DFT results

[rev-vdW-DF2] the reaction BO* → B* + O* on Rh(111): length of the breaking B-O bond in the transition state = 2.10 Å, imaginary frequency of the transition state (magnitude, rigid slab) = 358 cm-1, transition-state net Bader charge of the adsorbate = -0.29 e, ZPE correction to Ea,fwd = -0.02 eV